* PdInSb (F-43m): r2SCAN+rVV10 net magnetization 0.0 μB per atom
* MgTe (F-43m), (100) surface: r2SCAN surface energy per unit area 0.6 J m⁻²